Calculated properties

At the r²SCAN level, Ga2AsSb [P-4m2] shows an a of 4.179 Å, a c-axis length of 11.78 Å, a volumetric mass density of 5.426 g/cc, a mean nearest-neighbour distance of 2.542 Å, a shortest Ga nearest-neighbour distance of 2.496 Å and a longest Ga bond length in the first coordination shell of 2.619 Å. At the rVV10 level, YBiO2I2 [P4mm] shows a formation energy of -2.13 eV atom⁻¹. At the WC level, LuMo2Si2 [I4/mmm] shows a N(E) within ~0.2 eV of EF of 0.823 states/eV per atom. According to PET-MAD-S 1.6 (machine-learned potential), Cu2In2STe2Se [P1] has a GH of 21.23 GPa, a polycrystalline Young's modulus (Hill) of 56.38 GPa, a maximum phonon frequency at Γ (simulation cell) of 281.9 cm⁻¹, an energy relative to the composition-weighted average of Cu2In2SSe3 and Cu2In2STe3 in their C2 forms of 3.127 meV atom⁻¹, a Poisson's ratio νH in the Hill approximation of 0.328 and a vL (polycrystal) of 3.812 km/s. At the SevenNet-l3i5 (machine-learned potential) level, AuBiAs [P3m1] (remark: without LO-TO splitting) shows a highest Γ-point phonon frequency of 118 cm⁻¹. At the r²SCAN level, Ti3Si2 [P4/mbm] shows a phonon-limited basal-plane resistivity at 300 K of 41.01 μΩ·cm, a ρph(300 K) along c of 21.69 μΩ·cm, an electron-phonon coupling constant λ of 0.322 and an electronic mean free path ℓ at 300 K of 4.407 nm. According to GGA-PBEsol, HfTi2Ru3Al6 [Imm2] has an average volume per atom of 14.6 Å3/atom. According to GGA-PBEsol, Zr3BC3 [P4/mmm] (remark: without LO-TO splitting) has a highest Γ-point phonon frequency of 1268 cm⁻¹. At the PET-OMAD-S (machine-learned potential) level, InSnSb [P63mc] (uniaxial [0001] strain of -1.2%) (remark: without LO-TO splitting) shows a highest Γ-point phonon frequency of 128 cm⁻¹. At the DFT-LDA level, Fr2RhF5 [P4/mmm] shows a N(E) within ~0.4 eV of EF of 0.713 states/eV per atom, a spin polarization around the Fermi energy of -4.88 % and a max. atomic spin moment ms of 0.115 μB. According to MACE-MPA-0 (machine-learned potential), RbK2ScBr6 [R3] has a GH of 4.63 GPa, a polycrystalline Young's modulus (Hill) of 12.29 GPa, an elastic stiffness c11 of 19.39 GPa, an elastic stiffness c12 of 10.54 GPa, an elastic stiffness c13 of 8.60 GPa and an elastic stiffness c33 of 14.33 GPa. According to r²SCAN, SrCaN4 [C2] (+2% uniaxial strain along [010]) has an a of 6.409 Å, a unit-cell parameter b of 4.110 Å, a c-axis length of 6.641 Å, a volumetric mass density of 3.604 g/cc, a mean nearest-neighbour distance of 1.618 Å and a shortest Ca nearest-neighbour distance of 2.316 Å. At the GGA-PBEsol level, Pd2AuIn4 [C2/m] (shear strain of +3% between the [010] and [001] directions) shows a mean nearest-neighbour distance of 2.710 Å, a shortest Au nearest-neighbour distance of 2.761 Å and a longest Au bond length in the first coordination shell of 2.888 Å. At the GGA-PBEsol level, RhSbS [P213] shows a calculated electronic band gap of 0.89 eV. According to GGA-PBEsol, Pd2PtAu [P4/mmm] (lattice parameters set to Pd2CoAu values) has a N(E) within ~0.2 eV of EF of 1.423 states/eV per atom and a ⟨vF⟩ of 3.024 10⁵ m/s. According to PET-OMAD-S (machine-learned potential), TiW [Fd-3m] (lattice parameters set to VW values) has a lowest zone-center optical phonon frequency (negative if imaginary) of 171.0 cm⁻¹. According to WC, MgHfIrGa [F-43m] has an electron effective mass m* of 1.40 mₑ. According to r2SCANh, In8As7Sb [P-4m2] has a calculated Eg (direct) of 0.368 eV. At the HSE level, Ca2LaAl9 [R-3m] shows a N(E) within ~0.4 eV of EF of 0.377 states/eV per atom. According to vdW-DF-C09, YZn3P3 [P63/mmc] has a calculated electronic band gap of 0.25 eV. According to r²SCAN, La4Au2Zn3Ag3 [Fmm2] has a volumetric mass density of 8.527 g/cc, a mean nearest-neighbour distance of 2.852 Å, an a of 7.570 Å, a unit-cell parameter b of 9.316 Å, a c-axis length of 16.23 Å and a mean nearest-neighbour (NN) distance of silver for a coordination number of 3 of 2.731 Å. At the optB88-vdW level, Hf3ZrSe8 [C2/m] (remark: doubtful: the gap is so narrow that the bands may be crossed or inverted) shows a calculated Eg (direct) of 0.086 eV. According to HSE, CdHgZn2Se4 [Cm] has a calculated electronic band gap of 1.29 eV. According to r2SCAN+rVV10, Sn6SiS6O2 [Imm2] has an average volume per atom of 24.7 Å3/atom.